Calculated properties

pristine Ru(0001), reaction Ru(dmbd)(CO)3 → C9H9O3Ru* + H* (by C-H scission; Ru(dmbd)(CO)3 = tricarbonyl(2,3-dimethylbutadiene)ruthenium) at a full inhibitor layer of 3-hexyne (bound by hexyne → C6H9* + ½ H2; 3.2 per nm²), less one molecule per cell,, 1.57 nm² slab cell, gas phase at 10 Pa by transition-state theory on rev-vdW-DF2//r2SCAN+rVV10 (remark: not checked against measurements; a product has no bond to the surface, and might desorb; with estimated vibrations) → log10 of the back-reaction rate constant in s⁻¹ at 250 °C 11.0
amorphous Si$_{3}$N$_{4}$ film surface with NH$_{2}$ and NH site densities of 4.3 and 4.3 nm⁻², respectively, reaction APTES → SiC9H23NO3* (in which the surface's N-Si bond parts; APTES = (3-aminopropyl)triethoxysilane), 1.16 nm² slab cell, gas phase at 10 Pa by transition-state theory on rev-vdW-DF2//r2SCAN+rVV10 (remark: this method missed its lab check on sticking probabilities; its edge-sharing tetrahedra may be unusually reactive; one patch of a glass that a learned potential made; other bonds change too; the slab has a lower form; with estimated vibrations) → log10 of the back-reaction rate constant in s⁻¹ at 250 °C -3.4
bare C54 TiSi$_{2}$(001) surface, reaction [C2H5O]* + MoO2Cl2 → Cl* + [C2H5O]MoO2Cl at a full inhibitor layer of ethanol (bound by EtOH → C2H5O* + H*; 5.1 per nm²), 1.57 nm² slab cell, gas phase at 10 Pa by transition-state theory on rev-vdW-DF2//r2SCAN+rVV10 (remark: not checked against measurements; from a constrained structure, not a true saddle; other bonds change too; the slab has a lower form; the top may be a constrained point on the way into the layer; with estimated vibrations) → log10 of the back-reaction rate constant in s⁻¹ at 400 °C 8.8
pristine Mo(110), reaction [C3H5O]* + MoCl5 → Cl* + [C3H5O]MoCl4* at a full inhibitor layer of acetone (bound by acetone → C3H5O* + ½ H2; 4.6 per nm²), 1.54 nm² slab cell, gas phase at 10 Pa by transition-state theory on rev-vdW-DF2//r2SCAN+rVV10 (remark: not checked against measurements; each molecule is taken to wait as the bound ion; from a constrained structure, not a true saddle; the top may be a constrained point on the way into the layer; with estimated vibrations) → log10 of the back-reaction rate constant in s⁻¹ at 400 °C 10.8
hydroxylated monoclinic ZrO$_{2}$($\bar{1}$11) with 4.5 bridging OH nm⁻², reaction MoCl5 → MoCl4* + Cl* at a full inhibitor layer of acetylacetone (enol) (bound by Hacac + OH* → C5H7O2* + H2O; 3.0 per nm²), less one molecule per cell,, 1.33 nm² slab cell, gas phase at 10 Pa by transition-state theory on optB88-vdW//r2SCAN+rVV10 (remark: not checked against measurements; an unconfirmed saddle; the reference layer relaxed to a lower form; with estimated vibrations) → log10 of the back-reaction rate constant in s⁻¹ at 400 °C 10.2, log10 of the forward turnover frequency in s⁻¹ at 400 °C, neglecting the reverse reaction 4.1
pristine W(110), reaction Mo(CO)6 → Mo(CO)5* + CO* at a full inhibitor layer of trichloro(propyl)silane (bound by Si(nPr)Cl3 → SiC3H7* + 3 Cl*; 1.3 per nm²), less one molecule per cell,, 1.48 nm² slab cell, gas phase at 10 Pa by transition-state theory on rev-vdW-DF2//r2SCAN+rVV10 (remark: not checked against measurements; from a constrained structure, not a true saddle; with estimated vibrations) → log10 of the back-reaction rate constant in s⁻¹ at 250 °C 12.6, log10 of the reaction probability at 250 °C 0.0
amorphous HfO2 with 6.7 OH per nm², reaction O-H* + MoCl5 → O-MoCl4* + HCl at a full inhibitor layer of acetic acid (bound by AcOH + OH* → C2H3O2* + H2O; 6.7 per nm²), less one molecule per cell,, 1.19 nm² cell, gas at 10 Pa by transition-state theory on optB88-vdW//r2SCAN+rVV10 (remark: not checked against measurements; a surface atom is drawn up, over an unknown barrier; from a constrained structure, not a true saddle; one patch of a glass that a learned potential made; other bonds change too; with estimated vibrations) → log10 of the back-reaction rate constant in s⁻¹ at 400 °C -10.0
pristine Cu(111), reaction C4H10O3P* → C4H10O2P* + O* at a full inhibitor layer of butylphosphonic acid (bound by BuPO3H2 → PC4H10O3* + ½ H2; 5.4 per nm²), 1.48 nm² supercell by transition-state theory on rev-vdW-DF2//r2SCAN+rVV10 (remark: r2SCAN+rVV10 missed its lab check on layers' densities and losses; other bonds change too; the products may lie far above their lowest places) → log10 of the back-reaction rate constant in s⁻¹ at 250 °C 11.4
AlN(0001) with 0.75 ML NH$_{2}$ + 0.25 ML NH$_{3}$ on the surface Al atoms, reaction N-H* + Hf(MeCp)2Me2 → N-Hf(MeCp)2Me* + CH4 (with that N pulled off the surface in the product's settled form, so that the unit has no bond to the surface; Hf(MeCp)2Me2 = dimethylbis(methylcyclopentadienyl)hafnium), 1.00 nm² slab cell, gas phase at 10 Pa by transition-state theory on ωB97M-V//r2SCAN+rVV10 (remark: r2SCAN+rVV10 missed its lab check on sticking probabilities; a product has no bond to the surface, and might desorb; the polar slab has an unscreened field; the saddle covers only part of the step) → log10 of the back-reaction rate constant in s⁻¹ at 250 °C -6.3
amorphous Al$_{2}$O$_{3}$ surface bearing 7.2 OH groups per nm², reaction O-H* + GaMe3 → O-GaMe2* + CH4 (GaMe3 = trimethylgallium), 1.11 nm² slab cell, gas phase at 10 Pa by transition-state theory on r2SCAN+rVV10 (remark: this method missed its lab check on sticking probabilities; one patch of a glass that a learned potential made; the slab has a lower form) → log10 of the back-reaction rate constant in s⁻¹ at 250 °C -3.7, log10 of the reaction probability at 250 °C 0.0
bare TiN(100), reaction IiPr → C9H15N2* + H* (by C-H scission, on the surface's metal atoms; IiPr = 1,3-diisopropylimidazol-2-ylidene), 1.16 nm² cell, gas at 10 Pa by transition-state theory on optB88-vdW//r2SCAN+rVV10 (remark: r2SCAN+rVV10 missed its lab check on sticking probabilities) → log10 of the back-reaction rate constant in s⁻¹ at 250 °C -0.2, log10 of the reaction probability at 250 °C -4.2
amorphous TiO2 with 4.1 OH per nm², reaction [C2H3O2]* + Hf(NMe2)4 → NMe2* + [C2H3O2]Hf(NMe2)3* (Hf(NMe2)4 = tetrakis(dimethylamido)hafnium) at a full inhibitor layer of acetic acid (bound by AcOH + OH* → C2H3O2* + H2O; 4.1 per nm²), 1.46 nm² cell, gas at 10 Pa by transition-state theory on optB88-vdW//r2SCAN+rVV10 (remark: not checked against measurements; a higher saddle may lie on the way; an unconfirmed saddle; in the adsorbed product the ligand only bridges to the surface; one patch of a glass that a learned potential made; with estimated vibrations) → log10 of the back-reaction rate constant in s⁻¹ at 250 °C 9.2
Cu$_{2}$O(100) with 5.6 bridging OH/nm² (model of native copper oxide), reaction [C2H5O]* + MoCl5 → Cl* + [C2H5O]MoCl4 at a full inhibitor layer of ethanol (bound by EtOH + OH* → C2H5O* + H2O; 5.6 per nm²), 1.43 nm² slab cell, gas phase at 10 Pa by transition-state theory on HSE06-D3(BJ)//r2SCAN+rVV10 (remark: not checked against measurements; from a constrained structure, not a true saddle; its electronic state is in doubt; other bonds change too; with estimated vibrations) → log10 of the back-reaction rate constant in s⁻¹ at 400 °C 4.5
amorphous MoO3 with 4.1 OH per nm² (a model of molybdenum's native oxide), reaction [C2H3O2]* + HfCl4 → Cl* + [C2H3O2]HfCl3* at a full inhibitor layer of acetic acid (bound by AcOH + OH* → C2H3O2* + H2O; 4.1 per nm²), 1.46 nm² cell, gas at 10 Pa by transition-state theory on ωB97M-V//r2SCAN+rVV10 (remark: not checked against measurements; a lower path may exist; a structure isn't fully relaxed; a surface atom is drawn up, over an unknown barrier; from a constrained structure, not a true saddle; in the adsorbed product the ligand only bridges to the surface; one patch of a glass that a learned potential made; other bonds change too; the reference layer relaxed to a lower form; with estimated vibrations) → log10 of the back-reaction rate constant in s⁻¹ at 250 °C 7.7
a-SiO$_{2}$ with 4.1 F/nm², reaction F* + HfCp(NMe2)3 → NMe2* + Hf(C5H5)F(NMe2)2 (HfCp(NMe2)3 = (cyclopentadienyl)tris(dimethylamido)hafnium), 1.45 nm² slab cell, gas phase at 10 Pa by transition-state theory on HSE06-D3(BJ)//r2SCAN+rVV10 (remark: r2SCAN+rVV10 missed its lab check on sticking probabilities; a higher saddle may lie on the way; a lower path may exist; one patch of a glass that a learned potential made; the slab has a lower form) → log10 of the back-reaction rate constant in s⁻¹ at 250 °C 5.6, log10 of the reaction probability at 250 °C -1.1
W native oxide, modeled as a-WO$_{3}$ with 4.1 OH/nm², reaction O-H* + MoCl5 → O-MoCl4* + HCl at a full inhibitor layer of (dimethylamino)trimethylsilane (bound by SiMe3(NMe2) + H* → SiC3H9* + C2H7N; 2.7 per nm²), less one molecule per cell,, 1.46 nm² slab cell, gas phase at 10 Pa by transition-state theory on r2SCAN+rVV10 (remark: not checked against measurements; a product has no bond to the surface, and might desorb; a surface atom is drawn up, over an unknown barrier; from a constrained structure, not a true saddle; may be too low, as electrons probably enter the slab's coarsely sampled conduction band; one patch of a glass that a learned potential made; with estimated vibrations) → log10 of the back-reaction rate constant in s⁻¹ at 400 °C 4.9